As₂Se₃ in non-crystalline form, one NH3 molecule | r²SCAN+rVV10 (remark: not checked against measurements; a learned potential made the glass; in some cells one of the path's saddles is unconfirmed, so the barrier may be too low, or a lower path may be missing) | 5-cell median of the bottleneck energy on the easiest permeation path through the glass, relative to the permeant in vacuum 0.39 eV | ZPE-corrected permeation barrier (highest point on the lowest-barrier path through the glass, relative to the free gas, median of 5 cells) 0.45 eV
Sc₂O₃ in non-crystalline form, one N2 molecule, at one cell's bottleneck, in a ring of 4 Sc and 4 O atoms, centred 0.56 Å from the nearest atom of the undisturbed glass, closest contact N to Sc 2.19 Å | r²SCAN+rVV10 (remark: not checked against measurements; a learned potential made the glass; bonds of the glass change; for the intact gas, which may also react with the glass; a lower path may be missing) | permeation barrier (highest point on the lowest-barrier path through the glass, relative to the free gas) 4.13 eV | overall diffusion barrier along the optimal minimum-energy path (MEP) through the glass, referenced to the lowest-energy site 2.28 eV | zero-point energy (ZPE) correction to the energy barrier for permeation 0.07 eV
MgSiO₃ in non-crystalline form, one Ne atom, at one cell's bottleneck, in a ring of 2 Mg, 3 Si and 5 O atoms, centred 2.03 Å from the nearest atom of the undisturbed glass, closest contact Ne to O 2.31 Å | r²SCAN on r²SCAN+rVV10 geometries (remark: not checked against measurements; a learned potential made the glass; bonds of the glass change) | permeation barrier (highest point on the lowest-barrier path through the glass, relative to the free gas) 1.46 eV | overall diffusion barrier along the optimal minimum-energy path (MEP) through the glass, referenced to the lowest-energy site 1.37 eV
amorphous InGaZnO4, one Ne atom, at one cell's bottleneck, in a ring of 2 Ga, 1 In, 2 Zn and 5 O atoms, centred 0.91 Å from the nearest atom of the undisturbed glass, closest contact Ne to Zn 2.15 Å | r²SCAN on r²SCAN+rVV10 geometries (remark: not checked against measurements; a learned potential made the glass; bonds of the glass change; the top is approximate, as no saddle converged) | permeation barrier (highest point on the lowest-barrier path through the glass, relative to the free gas) 2.23 eV | overall diffusion barrier along the optimal minimum-energy path (MEP) through the glass, referenced to the lowest-energy site 1.61 eV
Ta₃N₅ in non-crystalline form, one Ar atom, at one cell's bottleneck, in a ring of 5 Ta and 5 N atoms, centred 1.58 Å from the nearest atom of the undisturbed glass, closest contact Ar to N 2.49 Å | rev-vdW-DF2 on r²SCAN+rVV10 geometries (remark: not checked against measurements; a learned potential made the glass; bonds of the glass change; a lower path may be missing) | permeation barrier (highest point on the lowest-barrier path through the glass, relative to the free gas) 6.58 eV | overall diffusion barrier along the optimal minimum-energy path (MEP) through the glass, referenced to the lowest-energy site 5.47 eV
TiSi₂O₆ in non-crystalline form, one CH4 molecule, at one cell's bottleneck, in a ring of 1 Ti, 5 Si and 6 O atoms, centred 1.81 Å from the nearest atom of the undisturbed glass, closest contact H to O 2.07 Å | r²SCAN on r²SCAN+rVV10 geometries (remark: not checked against measurements; a learned potential made the glass) | permeation barrier (highest point on the lowest-barrier path through the glass, relative to the free gas) 2.15 eV | overall diffusion barrier along the optimal minimum-energy path (MEP) through the glass, referenced to the lowest-energy site 2.20 eV
Y₂Si₂O₇ in non-crystalline form, one Ar atom | PBE0-D3(BJ) on r²SCAN+rVV10 geometries (remark: not checked against measurements; a learned potential made the glass; in some cells one of the path's saddles is unconfirmed, so the barrier may be too low, or a lower path may be missing) | 5-cell median of the bottleneck energy on the easiest permeation path through the glass, relative to the permeant in vacuum 3.84 eV | overall diffusion barrier along the optimal minimum-energy path (MEP) through the glass, referenced to the lowest-energy site (5-cell median) 3.13 eV
amorphous H₁₂Si₁₀₈ (a-Si:H, 10 at.% H), one Xe atom, at one cell's bottleneck, in a ring of 15 Si atoms, centred 1.26 Å from the nearest atom of the undisturbed glass, closest contact Xe to H 2.64 Å | PBE0-D3(BJ) on r²SCAN+rVV10 geometries (remark: not checked against measurements; a learned potential made the glass) | permeation barrier (highest point on the lowest-barrier path through the glass, relative to the free gas) 4.20 eV | overall diffusion barrier along the optimal minimum-energy path (MEP) through the glass, referenced to the lowest-energy site 3.19 eV